Computed values

A complex of substitutional Ca on the Ga site and substitutional In on the Ga site in wurtzite GaN [P6₃mc] (q = +1, S = 1, approx. Cs point group) was studied in DFT-HSE06, where its sum of Ca atomic spin populations equals 0.09 electrons, its sum of Ga atomic spin populations equals -0.05 electrons, its sum of In atomic spin populations equals 0.00 electrons and its sum of N atomic spin populations equals 1.96 electrons.

Substitutional Ca on the Ga site in beta-Ga₂O₃ [C2/m] (charge state 0, total spin 1/2, Ga site with CN = 6 (avg. Ga–O 2.00 Å), point group ≈ C1) was studied in PBEsol on HSE06 geometries, where its sum of Ca atomic spin populations equals 0.00 electrons, its sum of Ga atomic spin populations equals -0.01 electrons and its sum of O atomic spin populations equals 1.02 electrons.